Ag$_{2}$Pd$_{9}$V (P4/mmm, #123) by r2SCAN -> largest spin magnetic moment in an atom-centered sphere 1.58 Bohr magnetons
Cr$_{4}$FeMgO$_{8}$ (Cm, #8) by r2SCAN+U -> depth of the opposite-spin VBM below the overall VBM 0.96 eV, E$_{CBM}$(opposite spin) − E$_{CBM}$ 0.24 eV
CrFeO$_{3}$ (R$\bar{3}$, #148) by r2SCAN+U -> formation energy per atom -2.03 eV atom⁻¹
Co$_{3}$Sb$_{4}$Th$_{3}$ (I$\bar{4}$3d, #220) by r2SCAN -> DOS(E$_{F}$) (with SOC) 0.85 per eV per atom
AuGaV$_{6}$ (C2/m, #12) by r2SCAN -> density of states at the Fermi energy 0.76 per eV per atom
Ag$_{4}$AlCa$_{5}$ (P4/mmm, #123) by r2SCAN -> second-order elastic constant C$_{11}$ 60.4 GPa, second-order elastic constant C$_{12}$ 29.9 GPa, second-order elastic constant C$_{13}$ 31.6 GPa, second-order elastic constant C$_{33}$ 56.8 GPa, second-order elastic constant C$_{44}$ 23.7 GPa, second-order elastic constant C$_{66}$ 26.2 GPa
GaNbSc (P4/nmm, #129) by r2SCAN -> unscreened Drude ħω_p 3.85 eV, minimum Drude plasma frequency over polarization directions 1.25 eV, lowest plasmon energy ħω_pl 16.45 eV, negative of the ratio of the real to the imaginary part of the permittivity at 633 nm 0.16, solar-weighted absorptance of an optically thick sample 42 %, T$_{lum}$ (film thickness 10 nm) 22 %
Ba$_{3}$Cu$_{2}$Sn$_{7}$ (Cmmm, #65) by r2SCAN -> ρ × λ (worst axis) 46.2 ×10⁻¹⁶ Ω m²